Computed values

With MS2, we obtain for Al<sub>6</sub>Te<sub>7</sub>Se (space group Pm) (remark: doubtful: the average over energy may be far from the value at the Fermi level itself, and can even change the other way) an electronic DOS in a window of about ±0.4 eV centered on the Fermi energy of 0.184 states/eV per atom.

Calculations on Nb<sub>3</sub>Co<sub>2</sub>Rh (space group Cm) with PBEsol+SOC yield an electronic DOS in a window of about ±0.4 eV centered on the Fermi energy of 1.086 states/eV per atom.